Lu2SSe2 (space group Immm), +2% uniaxial strain along [001]
functional: PBEsol
volume: 25 A^3/atom

KScHfTiO6 (space group F-43m)
functional: GW (G₀W₀@PBE)
calculated min. direct gap: 2.374 eV

rhombohedral Al3 Co3 Cu1 (space group R3m), uniaxial strain ∥ [0001]: -1.5%
functional: GAM
net magnetic moment μ: 0.6 Bohr magnetons per atom

Cs2NiBrCl5 (space group I4mm), +2.4% biaxial strain in the (001) plane, other dimensions held
functional: sX-LDA
remark: doubtful
directionally averaged hole effective mass (harmonic mean): 2.191 m0

hexagonal Al3 Co2 W3 (space group P-62m), (11-20) in-plane biaxial strain of +1.2%
functional: r2SCAN
unit cell dimension a: 6.997 Å
c lattice constant: 2.752 Å
ρ: 10.82 g/cm3
average nearest-neighbour interatomic distance: 2.578 Å
shortest center-to-vertex distance in the Co coordination polyhedron: 2.541 Å
maximum first-shell Co–neighbour separation r_max: 2.752 Å

monoclinic F8 Mg2 Ni1 Sr1 (space group P2/m), magnetic ordering: UUD
functional: mTASK
net magnetic moment μ: 0.1 Bohr magnetons per atom

orthorhombic Co3 Ir1 (space group Imm2), (001) biaxial strain, ε_∥ = +1.6%, ε_⊥ = 0
functional: HSE06
calculated E_g: 0.0 eV

tetragonal Bi2 Cs1 Fe2 (space group I4/mmm)
functional: PET-OMat-S (machine-learned potential)
formation energy: 0.2 eV/atom

monoclinic O12 Rh2 Y5 (space group C2/m), at 4 GPa
functional: r2SCAN
maximum first-shell Y–neighbour separation r_max: 2.375 Å
dilatation ΔV/V: -2.308 %

orthorhombic B3 N2 Sb1 (space group Fmm2)
functional: r2SCAN+D3(BJ)
formation energy: -0.1 eV/atom

monoclinic Hf1 Se6 Ti1 V1 (space group Cm), uniaxial strain ∥ [010]: -3%
functional: r2SCAN+D3(BJ)
net magnetic moment μ: 0.1 Bohr magnetons per atom

monoclinic Ba1 O11 Sb2 Ta2 (space group Cm)
functional: HSE06
calculated min. direct gap: 4.274 eV

tetragonal Al1 Cu1 Fe1 (space group P4/nmm), +−+− spin arrangement
functional: PBEsol
average nearest-neighbour interatomic distance: 2.473 Å

monoclinic Ge2 La3 Sn4 (space group C2/m)
functional: LDA (VWN)
near-Fermi-level density of states (DOS, window half-width ≈ 0.2 eV): 0.565 states/eV per atom

cubic Cu1 Sn1 Zr6 (space group Pm-3), uniaxial strain ∥ [111]: +2%
functional: LDA
near-Fermi-level density of states (DOS, window half-width ≈ 0.2 eV): 0.754 states/eV per atom

Tl2LiCrH6 (space group P-3m1)
functional: PBEsol
net magnetic moment μ: 0.3 Bohr magnetons per atom

Mg2BeHg9S6Te6 (space group Cm)
functional: B3LYP
calculated E_g: 0.6 eV

orthorhombic Al3 Pt1 Ti2 (space group Cmmm)
functional: N12
near-Fermi-level density of states (DOS, window half-width ≈ 0.2 eV): 0.706 states/eV per atom

cubic Cr1 Zn12 (space group Im-3)
functional: PBEsol
remark: not the ground state
ρ: 7.362 g/cm3
average nearest-neighbour interatomic distance: 2.610 Å
unit cell dimension a: 7.227 Å
mean distance between the zinc site and the 11 closest atoms: 2.701 Å

trigonal Pd2 Se3 Sn1 Te3 (space group P3m1)
functional: BEEF-vdW
near-Fermi-level density of states (DOS, window half-width ≈ 0.2 eV): 0.469 states/eV per atom

monoclinic As1 B2 N1 (space group Cm)
functional: PBEsol
near-Fermi-level density of states (DOS, window half-width ≈ 0.4 eV): 0.146 states/eV per atom

SrPbTe2 (space group P4/mmm)
functional: PET-OMAD-S (machine-learned potential)
formation energy: -1.1 eV/atom

cubic Nb15 Ti1 (space group Pm-3m), (110) in-plane biaxial strain of +2.4%
functional: PET-OMAD-S (machine-learned potential)
volume: 18 A^3/atom

Ti3NbCo4 (space group R-3m)
functional: BEEF-vdW
formation energy: -0.3 eV/atom

monoclinic C14H24N2NiO15P4 (space group C2/c), at 4 GPa
functional: DD-r2SCANH
maximum local spin moment: 1.791 μB

orthorhombic Ca1 O4 Ti2 (space group Cmcm), (001) biaxial strain, ε_∥ = +1%, ε_⊥ = 0
functional: GFN1-xTB (tight binding)
near-Fermi-level density of states (DOS, window half-width ≈ 0.4 eV): 1.345 states/eV per atom

YAlCO (space group R-3m), -1.6% uniaxial strain along [11-20]
functional: LAK
calculated E_g: 0.9 eV

Mn3Fe3Co2Ni4 (space group P2/m), on the lattice of Mn3Fe3Pt2Ni4
functional: r2SCAN
calculated E_g: 0.0 eV

triclinic Br6 Ga1 K1 (space group P1)
functional: r2SCAN
maximum first-shell K–neighbour separation r_max: 3.885 Å

titanite-type CaGe2O5 (space group C2/c)
functional: HSE06+BSE
refractive index at λ = 589 nm from the Bethe–Salpeter equation: 1.944

Ba2PdO2F2 (space group I4/mmm)
functional: revTPSS
near-Fermi-level density of states (DOS, window half-width ≈ 0.2 eV): 0.507 states/eV per atom

tetragonal Ag5 O4 P1 Te1 (space group P4/nmm)
functional: r2SCAN+D4
calculated min. direct gap: 1.092 eV